First-principles data

Compound & Space group & Case & Functional & Exothermicity of the H2O uptake reaction [eV per molecule] & H2O uptake by weight in the first reaction step [%] \\
\hline
MgCl2·2H2O & C2/m & species: H2O & r²SCAN+D3 & 0.84 & 27.5 \\
KLiNi2O4 & C2/m & species: H2O & r²SCAN+U & 1.66 & 3.2 \\
AsF3 & P63 & species: H2O & r²SCAN+D4 & 0.70 & 41.0 \\
Na2Mg3Cl8 & R-3m & species: H2O & r²SCAN+rVV10 & 1.01 & 11.9 \\